DFT results

Task: estimate the r²SCAN+rVV10 result for KSr2NpBr8 (space group P2/m, monoclinic).
Answer: nearest neighbours (Np–Br) 2.88 Å, nearest neighbours (Sr–Br) 2.98 Å and nearest neighbours (K–Br) 3.12 Å